DFT results

## a-InGaZnO4, nearest metal to an H on metal at an O vacancy holding one H (charge +1)
LAK ΔSCF on r2SCAN geometries results
remark: not checked against measurements; a learned potential made the glass; some sites aren't minima in HSE06; some sites include a lasting rearrangement of the glass
site-to-site variation (1σ) in the In 3d core-level shift across the 9 sites where the atom in question is In: 0.24 eV
site-to-site variation (1σ) in the Zn 2p core-level shift across the 17 sites where the atom in question is Zn: 0.35 eV

## copper in Fm-3m, no. 225, Mo-Cl complex formed by replacing two Cu atoms with one Mo and one Cl, separated by 2.44 Å, their lattice sites by 2.53 Å, 4 host atoms adjacent to both, 108-site supercell
RPBE on rescaled r2SCAN geometries results
remark: the same calculation in r2SCAN missed its lab check on indium's pairs in Cu and Ag
binding energy (positive for attraction): 0.073 eV

## zinc monoxide, Sn_Zn defect, charge +2, atom: O with 1 Sn at 1.97 Å and 3 Zn at 2.07 to 2.09 Å, 2.0 Å from the defect
r²SCAN results
O Bader charge q (ground state): -1.26 e
O Bader charge variation ΔQ with respect to the perfect lattice: 0.01 e

## diamond cubic Si in Fd-3m, vacancy of Si next to interstitial H, charge 0, spin 1/2, about Cs symmetry, nucleus: Si with 4 Si at 2.34 to 2.38 Å, 5.95 Å from the atom with the most spin, mean of 2 alike
r2SCAN on HSE06 geometries results
atomic spin population (Voronoi partitioning): 0.022 electrons

## gas-phase reaction SiH3OCH(CH3)2 → CH3C(CH3)O + SiH4
ωB97M-V//PBE0-D3(BJ) results
remark: this method missed its lab check on main-group barriers
one-step enthalpy of activation, 298 K: 277.3 kJ/mol

## anatase (titanium(IV) oxide), Fe_Ti defect, charge +2, spin 2, about Cs symmetry, nucleus: Fe with 6 O at 1.78 to 1.90 Å, part of the defect and with the most spin
PBEsol on HSE06 geometries results
remark: a lower, rearranged state exists
atomic spin population (Voronoi partitioning): 2.212 electrons

## perovskite phase of BaTiO3, Amm2 phase, (001) film biaxially strained by +1%, pseudocubic setting with a ≤ b
PBEsol on r2SCAN+rVV10 geometries results
remark: not checked against measurements
avg. Ba Born effective charge (BEC, aa component): 2.82 e
average Born effective charge of Ba along the b axis: 2.82 e
mean Born effective charge Z*_cc of Ba: 2.74 e
avg. Ti Born effective charge (BEC, aa component): 5.80 e
average Born effective charge of Ti along the b axis: 5.80 e
mean Born effective charge Z*_cc of Ti: 6.87 e

## Hf adatom defect in free-standing monolayer MoTe2 (2H phase)
r2SCAN+rVV10 results
remark: the same atoms are lower as another defect; such values missed their lab check
(+1/0) level relative to the valence band maximum: 0.73 eV
(+1/0) level's depth below the conduction band minimum: 0.45 eV
CTL (+1/0) w.r.t. vacuum: -4.35 eV
(0/−1) level relative to the valence band maximum: 1.35 eV
(0/−1) level's depth below the conduction band minimum: -0.18 eV
CTL (0/-1) w.r.t. vacuum: -3.72 eV

## clean RuAl(110) surface after uptake of 8.0 I atoms/nm², reaction HI(g) → I(surface) + 1/2 H2(g), lateral cell area of 1.00 nm²
rev-vdW-DF2//r2SCAN+rVV10 results
remark: r2SCAN+rVV10 missed its lab check; r2SCAN+rVV10's magnetism here may be an artefact
mean energy change of the reaction on going from zero to this coverage: -1.65 eV

## MgCu4In intermetallic in F-43m, no. 216, no grain boundaries, completely diffuse surface scattering, orientation average
RPBE + a Boltzmann size-effect model results
remark: not checked against measurements; its bulk resistivity comes from a calculation that missed its lab check
thin-film resistivity at 295 K and 5 nm thickness: 18.5 uOhm cm
thin-film resistivity at 295 K and 10 nm thickness: 14.2 uOhm cm
thin-film resistivity at 295 K and 20 nm thickness: 12.0 uOhm cm
thin-film resistivity at 295 K and 50 nm thickness: 10.7 uOhm cm

## aqueous cleavage of the Si-O bond of SiF-O at a corner of the cage Si4O6, whose other corners bear H (a cluster model of SiO2) by HF with H3O⁺, 3 additional explicit water molecules, 1 M preassociated etchant, associative pathway
ωB97M-V/SMD//B3LYP-D4 results
remark: this method missed its lab check; in ωB97M-V/SMD it lies below a neighboring minimum, so is no barrier from that side
Gibbs free energy of TS2 (Si–O bond cleavage with H transfer) relative to the separated reactants at 25 °C: 22.3 kJ/mol

## wurtzite AlN with Sc on 20.8% of the cation sites, stress-free, one quasi-random Al38Sc10N48 cell
r²SCAN results
remark: the same calculation in r2SCAN+rVV10 missed its lab check
high-frequency dielectric constant perpendicular to the c axis: 4.68
electronic contribution-only relative permittivity ε_∞,33, 3 ∥ c: 4.88

## Cu2O(100) slab with 5.6 bridge-bonded OH per nm² (native Cu oxide model), reaction HfCl4 → HfCl3* + Cl* at a full inhibitor layer of aniline (bound by aniline + OH* → C6H6N* + H2O; 4.2 per nm²), less one molecule per cell,, 10 Pa gas pressure, 1.43 nm² cell
transition-state theory on optB88-vdW//r2SCAN+rVV10 results
remark: not checked against measurements; a lower path may exist; from a constrained structure, not a true saddle; the top may be a constrained point on the way into the layer; with estimated vibrations
activation energy of the reaction from the adsorbed state, from the local Arrhenius slope at 250 °C: 0.66 eV
base-10 logarithm of the unimolecular rate constant from the adsorbed state in s⁻¹ at 250 °C: 7.1
common logarithm of the rate coefficient for the reverse process (per second) at 250 °C: 1.6
base-10 logarithm of the per-site forward rate in s⁻¹ at 250 °C, assuming no reverse reaction: 4.1

## free pair of neutral indium and tungsten atoms, lowest state identified, spin-unrestricted SCF
scalar-relativistic r2SCAN results
remark: spin-contaminated, so the true ground state's may differ
net number of unpaired electrons at 0.4 Å: 3
net number of unpaired electrons at 0.6 Å: 1
net number of unpaired electrons at 2.2 Å: 5

## a-Al2O3 (7.2 OH/nm²), MoCl5 adsorbed, 10 Pa gas pressure, 1.11 nm² cell
transition-state theory on rev-vdW-DF2//r2SCAN+rVV10 results
remark: not checked against measurements; includes a rearrangement of the surface; one patch of a glass that a learned potential made; the reference surface relaxed to a lower form; the slab has a lower form
log10(equilibrium coverage) of the molecularly adsorbed species at 250 °C, as a fraction of sites and with reactions neglected: 0.0

## N-for-O substitution in amorphous In-Zn oxide with 1 In to every 2 Zn, O position with first-shell Zn at 1.95, 1.98 Å and In at 2.17, 2.28 Å in the undefected host, E_F at the CB minimum, (1/2)N2 and (1/2)O2 as energy references
HISS results
remark: a learned potential made the glass; not checked against measurements, and a related check on crystals missed; a single hole may be bound too weakly; one site in one model
energy of formation for charge state 0: 4.90 eV

## a free-standing (100) film of 8 cation layers cut from tetragonal (P42/nmc) Hf0.5Zr0.5O2, indexed on a 3.6 × 3.6 × 5.2 Å cell, Hf and Zr in alternate planes, 1×2 cell, bare
one-shot HSE06 on r2SCAN+rVV10 orbitals and geometries results
remark: not checked against measurements; the film left that phase as it relaxed, and what it became depends on the search
surface excess energy per unit area relative to the parent crystal, averaged over both sides: 1.168 J m⁻²
ΔE vs. bulk monoclinic (P21/c): 463.7 meV per cation

## gas-phase reaction Al(hfac)(CH3)2 → Al(CH3)2 + hfac, hfac: hexafluoroacetylacetonate
a collision-limit estimate on r2SCAN-D4//PBE0-D3(BJ) with Lindemann falloff results
remark: not checked against measurements
log10 of the upper limit to the rate constant in s⁻¹ at 300 °C in 100 Pa of N2: -31.0

## polar orthorhombic (Pca21) ZrO2 with Si on 6.25% of the cation sites, (111) film at -1% biaxial strain, one quasi-random Zr30Si2O64 cell, uniform polarization reversal with the polar and spacer layers swapping roles
HSE06 on r2SCAN+rVV10 geometries results
remark: not checked against measurements; the path passes a structure below both polar states
polarization reversal barrier: 11.8 meV per formula unit

## monoclinic hafnium(IV) oxide, Ti_Hf defect, most stable geometry for each charge state
DD-r2SCAN results
remark: the supercell may bias an open shell's anisotropy; not checked against measurements
lowest eigenvalue of the elastic dipole tensor in charge state -1, with the Fermi level at the VBM (positive for lattice expansion): -5.2 eV
intermediate principal double-force moment of the defect (elastic dipole, positive = expansive), charge -1, Fermi level at the top of the valence band: -2.6 eV
maximum eigenvalue of the elastic dipole tensor P_ij for q = -1 and E_F = E_VBM (positive = expansive): 1.7 eV

## α-cristobalite SiO2(101) with 4.9 single silanols per nm², C atom (in C12H31AlN3; bonded to 3 H and C; 1.8 Å above the adsorbate-free surface's top heavy atom; one of 3 alike) of reacted Al(NEt2)3 (turned into C12H31AlN3 (with H from the slab, on O)), coverage 0.61 per nm²
r2SCAN ΔSCF on r2SCAN+rVV10 geometries results
remark: not checked against measurements; other products may be lower
core-level C 1s binding-energy shift (relative to C bonded to 3 H and C in gaseous Al(NEt2)3): 0.48 eV
initial-state part of the C 1s shift (relative to C bonded to 3 H and C in gaseous Al(NEt2)3): 0.99 eV
final-state (screening) part of the C 1s shift (relative to C bonded to 3 H and C in gaseous Al(NEt2)3): -0.51 eV

## gas-phase reaction GaH2(NEtMe) → GaH3 + MeN=CHMe
ωB97M-V//PBE0-D3(BJ) results
remark: not checked against measurements
Δ‡H at 298 K (one step): 144.1 kJ/mol
ΔG‡ (298 K, 1 bar), one step: 147 kJ/mol
ΔG‡ (500 K, 1 bar), one step: 149 kJ/mol
ΔG‡ (700 K, 1 bar), one step: 150 kJ/mol

## HCOOH adsorbed on Mo(321)
detailed balance with unit sticking on r2SCAN+rVV10//rev-vdW-DF2 results
remark: the same calculation in rev-vdW-DF2 missed its lab check on binding energies
log10 of the desorption rate constant in s⁻¹ at 200 °C: -4.2
log10 of the desorption rate constant in s⁻¹ at 300 °C: -0.5
log10 of the desorption rate constant in s⁻¹ at 400 °C: 2.1

## gaseous Al(hfac)I2, 10 Pa in 100 Pa of N2, hfac: hexafluoroacetylacetonate
unimolecular rate theory on ωB97M(2)//PBE0-D3(BJ) results
remark: the same calculation in ωB97M-V missed its lab check on main-group rates
log10(k_max / s⁻¹) for total one-step unimolecular decomposition at 100 °C, with k_max an upper bound: -23.2
log10(k_max / s⁻¹) for total one-step unimolecular decomposition at 200 °C, with k_max an upper bound: -14.8
log10(k_max / s⁻¹) for total one-step unimolecular decomposition at 300 °C, with k_max an upper bound: -9.3
log10(k_max / s⁻¹) for total one-step unimolecular decomposition at 400 °C, with k_max an upper bound: -5.4
temperature where the upper bound to the summed rate of one-step unimolecular decomposition pathways equals 0.01 s⁻¹: 520 °C

## the gas-phase ion-pair formation e⁻ + SH(NEt2) → SH⁻ + NEt2⁺ (rearranged) + e⁻
ωB97M-V//ωB97X-D3(BJ) results
remark: not checked against measurements
thermochemical threshold at 0 K: 5.33 eV

## SiCl2 adsorbate on the silicon-terminated (112) face of tetragonal-phase MoSi2
detailed balance with unit sticking on r2SCAN+rVV10//rev-vdW-DF2 results
remark: the same calculation in rev-vdW-DF2 missed its lab check on binding energies
log10 of the desorption rate constant in s⁻¹ at 200 °C: -8.7
log10 of the desorption rate constant in s⁻¹ at 300 °C: -4.2
log10 of the desorption rate constant in s⁻¹ at 400 °C: -1.1

## the reaction Ni(dmap)2(g) + 1/2 Si2H6(g) → NiSi(s) + 2 CH3N(CH3)CH2C(CH3)O(g) + 5/2 H2(g), dmap: 1-dimethylamino-2-propoxide
ωB97M-V with measured sublimation enthalpies and rev-vdW-DF2's formation energy of the solid results
remark: this method missed its lab check
ΔH_298K for the reaction: -0.60 eV

## gas-phase reaction AsH2(OMe) → AsH + MeOH
CCSD(T)//PBE0-D3(BJ) results
remark: not checked against measurements; the products need a change of spin
Δ‡H at 298 K (one step): 209.0 kJ/mol

## gaseous TiCl2(OtBu)⁺, cation of: (tert-butoxo)dichlorotitanium
ωB97M-V//ωB97X-D3(BJ) results
spin multiplicity of the ground state: 1

## GaN in P63mc, wurtzite structure, under a constant hydrostatic tension of 2 GPa, in shear on (0001) along [1-100], other stresses relaxed, stress and strain counted from the hydrostatic state
r²SCAN results
lowest Christoffel eigenvalue ρv² over all propagation directions at 31.5% shear strain: 17.4 GPa

## ScBr2 adsorbed on Al/Sc-terminated Al3Sc(111)
optB88-vdW//rev-vdW-DF2 results
remark: the same calculation in rev-vdW-DF2 missed its lab check
formation energy with Sc(s), HBr(g) and H2(g) as reference states: -5.24 eV

## In2O3 (cubic, Ia-3) with a substitutional Nb content of 9.5×10²⁰/cm³ (3.12% of In lattice sites), ordered array of neutral impurities, 6 nearest-neighbor O, pure host's r2SCAN lattice, local symmetry 2, spin-orbit coupling neglected
TASK on r2SCAN geometries results
remark: not checked against measurements; another form is close in energy, and other methods may prefer it; its carriers are neither clearly free nor bound
mean energy of the second-lowest Nb d level in the conduction band (above the valence band edge): 4.61 eV
bottom of the second-lowest Nb d level in the conduction band (above the valence band edge): 4.21 eV
top of the second-lowest Nb d level in the conduction band (above the valence band edge): 5.24 eV
filling of the second-lowest Nb d level in the conduction band: 0.0 %
share on Nb of the second-lowest Nb d level in the conduction band: 59 %